Simulation summary

At the r2SCAN+U level, rhombohedral CoMnRh$_{2}$O$_{6}$ (R3) shows a site magnetic moment (max.) of 3.24 μB, a spontaneous magnetization of 0.68 T and an E(lowest non-FM order) − E(FM) of 24 meV per magnetic atom.
At the r2SCAN level, tetragonal UHf$_{3}$N$_{4}$ (I4/mmm) (remark: the magnetic order is undecided) shows a site magnetic moment (max.) of 0.79 μB, a spontaneous magnetization of 0.00 T, an abs((N_↑ − N_↓)/(N_↑ + N_↓)) at E$_{F}$ of 0.0 % and an E(lowest non-FM order) − E(FM) of -4 meV per magnetic atom.